Calculated properties

We ran r²SCAN on LiLa2O3H (Immm, no. 71) (under +1.5% shear between [100] and [010]) and found that its mean electron effective mass is 0.67 electron masses.

We ran optB88-vdW on sulfur trioxide (P21/c, no. 14) (under +2.25% shear between [001] and [010]) and found that its mean electron effective mass is 1.35 electron masses.

We ran HSE06 on Mg2PbCl6 (P-31m, no. 162) (under biaxial strain of +3% in the (0001) plane, other dimensions fixed) (remark: doubtful) and found that its mean electron effective mass is 0.88 electron masses.

When ordered Cs0.5Na0.5MgSb0.75As0.25 (I4mm, no. 107) is calculated with PBEsol, the mean electron effective mass is 0.14 electron masses.